Calculations on an O atom (bonded to 1 In, 1 Ga and 1 Zn at 1.87 to 2.09 Å) in InGaZnO4 (amorphous) (defect-free quenched configuration #1) with r2SCAN meta-GGA (remark: such values missed their lab check; a learned potential made the glass) yield a ¹⁷O quadrupole coupling constant (C_Q) of 4.29 MHz and a quadrupolar asymmetry parameter η_Q of 0.89.